Computed values

Task: estimate the a mean-field microkinetic model on RPBE//rev-vdW-DF2 (worse than guessing on published processes) result for thermal ALD of Mo on Mo(321) from Mo(CH2CHCH2)Cp(CO)2, then H2O (doses: 10 Pa for 2 s then 100 Pa for 10 s, with 5 s purges) (remark: this model missed its lab check; every site acts as a step edge in the model; the precursor already loosens a ligand as it lands; the model has no sink for the precursor's carbon, so any that stays limits growth; saturation is unsure, as dense layers rebuild the surface; self-limited growth, with solid Mo2C favoured).
Answer: net Mo growth per cycle (300 °C) 0.16 atoms/nm²